amorphous In-Ga oxide (In:Ga = 1:1), Ga atom (bonded to 6 O at 1.90 to 2.17 Å), defect-free, quenched sample 5 by LAK on r2SCAN geometries (remark: such values missed their lab check; a learned potential made the glass) → ⁷¹Ga QCC (C_Q) 11.0 MHz
amorphous ternary oxide containing indium and gallium in a mole ratio of 2 to 1, Ga atom (bonded to 4 O at 1.82 to 1.93 Å), defect-free, quenched sample 4 by r2SCAN with semicore states (remark: such values missed their lab check; a learned potential made the glass) → ⁷¹Ga QCC (C_Q) -19.8 MHz
amorphous ternary oxide containing indium and gallium in a mole ratio of 1 to 2, Ga atom (bonded to 5 O at 1.82 to 2.31 Å), defect-free, quenched sample 3 by r2SCAN with semicore states (remark: such values missed their lab check; a learned potential made the glass) → ⁷¹Ga QCC (C_Q) -30.5 MHz
amorphous ternary oxide containing gallium and zinc in a mole ratio of 5 to 1, Ga atom (bonded to 6 O; 3.41 Å from the defect) at an O vacancy holding two H (charge 0; as two H on metals; the missing O was bonded to 3 Ga; nearest metals Ga at 1.7 Å, Ga at 1.9 Å, Ga at 2.3 Å, Ga at 3.3 Å and Ga at 3.4 Å) by r2SCAN (remark: such values missed their lab check; a learned potential made the glass) → ⁷¹Ga QCC (C_Q) 26.6 MHz, asymmetry parameter η of the electric field gradient tensor 0.26
amorphous ternary oxide containing gallium and zinc in a mole ratio of 2 to 1, Ga atom (bonded to 4 O; 3.23 Å from the defect) at an O vacancy with one H 3.6 Å away (charge -1; as H on metal; the missing O was bonded to 2 Ga and 1 Zn; the metals nearest to the vacant site are Ga at 1.5 Å, Ga at 1.6 Å, Zn at 2.1 Å, Ga at 3.2 Å and Ga at 3.2 Å) by HSE06 on r2SCAN geometries (remark: such values missed their lab check; a learned potential made the glass; metals trap two of the electrons; includes a lasting rearrangement of the glass) → ⁷¹Ga QCC (C_Q) 17.1 MHz
amorphous In-Ga-Zn-O (In:Ga:Zn = 2:3:1), Ga atom (bonded to 4 O at 1.83 to 1.85 Å), defect-free, quenched sample 6 by LAK on r2SCAN geometries (remark: such values missed their lab check; a learned potential made the glass) → ⁷¹Ga QCC (C_Q) -8.7 MHz
amorphous ternary oxide containing indium and gallium in a mole ratio of 1 to 5, Ga atom (bonded to 4 O; 3.75 Å from the defect) at an O vacancy (charge 0; the missing O was bonded to 3 Ga; nearest metals Ga at 1.5 Å, Ga at 2.0 Å, Ga at 2.1 Å, In at 3.5 Å and Ga at 3.7 Å) by r2SCAN (remark: such values missed their lab check; a learned potential made the glass) → ⁷¹Ga QCC (C_Q) 25.3 MHz, asymmetry parameter η of the electric field gradient tensor 0.73
amorphous In-Ga-Zn oxide (In:Ga:Zn = 1:1:4), Ga atom (bonded to 4 O; 3.60 Å from the defect) at an O vacancy (charge 0; the missing O was bonded to 2 In and 2 Zn; nearest metals In at 1.5 Å, Zn at 1.8 Å, Zn at 2.2 Å, Ga at 3.0 Å and In at 3.1 Å) by r2SCAN (remark: such values missed their lab check; a learned potential made the glass) → ⁷¹Ga QCC (C_Q) -26.0 MHz, asymmetry parameter η of the electric field gradient tensor 0.42
amorphous In-Ga-Zn-O (In:Ga:Zn = 3:2:1), Ga atom (bonded to 5 O at 1.86 to 2.16 Å), defect-free, quenched sample 8 by LAK on r2SCAN geometries (remark: such values missed their lab check; a learned potential made the glass) → ⁷¹Ga QCC (C_Q) -17.9 MHz
amorphous In-Ga-Zn-O (In:Ga:Zn = 5:1:3), Ga atom (bonded to 4 O; 3.85 Å from the defect) at an O vacancy holding one H (charge +1; as H on metal; the missing O was bonded to 4 In; nearest metals In at 2.0 Å, In at 2.0 Å, In at 2.3 Å, In at 3.6 Å and In at 3.6 Å) by HSE06 on r2SCAN geometries (remark: such values missed their lab check; a learned potential made the glass; the sign means little, as η is near 1) → ⁷¹Ga QCC (C_Q) -21.4 MHz
amorphous ternary oxide containing gallium and zinc in a mole ratio of 1 to 2, Ga atom (with a share of the trapped electrons; neighbours O at 1.88, 2.06, 2.07 and 2.12 Å; nearest metal Zn at 2.47 Å; 1.58 Å from the defect) at an O vacancy (charge 0; the missing O was bonded to 1 Ga and 2 Zn; nearest metals Zn at 1.3 Å, Ga at 1.6 Å, Zn at 2.2 Å, Zn at 3.4 Å and Ga at 3.4 Å) by LAK on r2SCAN geometries (remark: such values missed their lab check; a learned potential made the glass) → ⁷¹Ga QCC (C_Q) -23.1 MHz, asymmetry parameter η of the electric field gradient tensor 0.55
amorphous Ga2O3, Ga atom (bonded to 5 O; 2.92 Å from the defect) at interstitial H (charge +1; as a hydroxyl; nearest metals Ga at 2.3 Å, Ga at 2.6 Å, Ga at 2.7 Å, Ga at 2.7 Å and Ga at 2.9 Å) by LAK on r2SCAN geometries (remark: such values missed their lab check; a learned potential made the glass) → ⁷¹Ga QCC (C_Q) 11.4 MHz
amorphous ternary oxide containing gallium and zinc in a mole ratio of 1 to 1, Ga atom (bonded to 4 O; 3.82 Å from the defect) at an O vacancy (charge 0; the missing O was bonded to 2 Ga and 1 Zn; nearest metals Ga at 1.2 Å, Ga at 1.6 Å, Zn at 2.1 Å, Zn at 2.8 Å and Ga at 3.2 Å) by HSE06 on r2SCAN geometries (remark: such values missed their lab check; a learned potential made the glass; the sign means little, as η is near 1) → ⁷¹Ga QCC (C_Q) 20.8 MHz
amorphous ternary oxide containing gallium and zinc in a mole ratio of 1 to 5, Ga atom (bonded to 4 O; 3.61 Å from the defect) at an O vacancy (charge 0; the missing O was bonded to 4 Zn; nearest metals Zn at 1.5 Å, Zn at 1.7 Å, Zn at 2.4 Å, Zn at 2.9 Å and Zn at 3.0 Å) by HSE06 on r2SCAN geometries (remark: such values missed their lab check; a learned potential made the glass; includes a lasting rearrangement of the glass) → ⁷¹Ga QCC (C_Q) 13.1 MHz
amorphous In-Ga-Zn-O (In:Ga:Zn = 2:1:2), Ga atom (bonded to 4 O; 2.70 Å from the defect) at interstitial H (charge -1; as H on metal; nearest metals In at 1.8 Å, In at 2.2 Å, Ga at 2.7 Å, Zn at 2.8 Å and Ga at 2.9 Å) by HSE06 on r2SCAN geometries (remark: such values missed their lab check; a learned potential made the glass; usually not the lowest form at this charge) → ⁷¹Ga QCC (C_Q) 22.0 MHz
amorphous In-Ga-Zn-O (In:Ga:Zn = 1:3:6), Ga atom (neighbours O at 1.79, 1.84, 1.84 and 1.89 Å; nearest metal Ga at 3.00 Å; 3.64 Å from the defect) at an O vacancy (charge +2; the missing O was bonded to 1 Ga and 3 Zn; nearest metals Zn at 1.7 Å, Ga at 2.3 Å, Ga at 2.6 Å, Zn at 2.8 Å and Zn at 2.8 Å) by HSE06 on r2SCAN geometries (remark: such values missed their lab check; a learned potential made the glass; includes a lasting rearrangement of the glass) → ⁷¹Ga QCC (C_Q) 16.5 MHz, asymmetry parameter η of the electric field gradient tensor 0.22